DFT results

[DFT-PBE] TiS2 [P-3m1] (remark: doubtful): density of states within about 0.2 eV of the Fermi level = 0.178 states/eV per atom
[revPBE] cobalt ditelluride (CoTe2), freestanding sheet, ε_biax = -1% in plane: density of states within about 0.2 eV of the Fermi level = 0.624 states/eV per atom
[rSCAN] TiMoGe2 [P-6m2], +2.4% biaxial strain in the (0001) plane: density of states within about 0.2 eV of the Fermi level = 0.634 states/eV per atom, mean Fermi velocity = 3.749 10⁵ m/s
[rev-vdW-DF2] Hf2TaSe6 [P-3m1]: density of states within about 0.2 eV of the Fermi level = 0.301 states/eV per atom
[rVV10] WReTe4 [P-6m2], at 0.5 GPa: density of states within about 0.2 eV of the Fermi level = 0.539 states/eV per atom, spin polarisation near the Fermi level = 24.72 %, largest spin moment on one atom = 0.426 μB
[DFT-PBE] MnFePt6 [P4/mmm]: density of states within about 0.2 eV of the Fermi level = 0.841 states/eV per atom, spin polarisation near the Fermi level = 0.43 %, largest spin moment on one atom = 3.822 μB
[DFT-PBEsol] Ta3WMo2 [Amm2], uniaxially strained by -2.25% along [010]: density of states within about 0.2 eV of the Fermi level = 0.667 states/eV per atom, energy relative to the unstrained cell = 5.588 meV/atom, uniaxial stress, positive in tension = -4.426 GPa
[rSCAN] NbMoN2 [P-6m2], at 5 GPa: density of states within about 0.2 eV of the Fermi level = 0.379 states/eV per atom
[DFT-PBEsol] BaCrSb2 [I4/mmm], +1.6% strain along [001], no Poisson relaxation: density of states within about 0.2 eV of the Fermi level = 0.727 states/eV per atom, largest spin moment on one atom = 3.119 μB, energy relative to the unstrained cell = 1.294 meV/atom, uniaxial stress, positive in tension = 0.990 GPa
[PBE+D3(BJ)] Te [C2/m] (remark: doubtful): density of states within about 0.2 eV of the Fermi level = 0.485 states/eV per atom, energy relative to the P3221 structure = 23.58 meV/atom
[DFT-PBEsol] Ru3NiGeSi3 [Pm]: density of states within about 0.2 eV of the Fermi level = 0.383 states/eV per atom
[DFT-PBEsol] copper (Cu), biaxially strained by -0.8% in the (001) plane: density of states within about 0.2 eV of the Fermi level = 0.294 states/eV per atom, mean Fermi velocity = 11.00 10⁵ m/s, energy relative to the unstrained cell = 0.821 meV/atom, mean in-plane stress, positive in tension = -1.314 GPa
[DFT-r2SCAN] AlCu [P4/mmm] (remark: doubtful: it relaxed to a cell whose proportions differ from the given one's by over 8%): density of states within about 0.2 eV of the Fermi level = 0.272 states/eV per atom, mean Fermi velocity = 9.395 10⁵ m/s
[DFT (LDA)] ZrTi2VSi4 [Pmm2], at 8 GPa: density of states within about 0.2 eV of the Fermi level = 0.548 states/eV per atom
[DFT-PBEsol] KScRu2O6 [I-42m]: density of states within about 0.2 eV of the Fermi level = 0.623 states/eV per atom
[LDA+U] YbSnWO6 [P4mm] (remark: doubtful): density of states within about 0.2 eV of the Fermi level = 0.044 states/eV per atom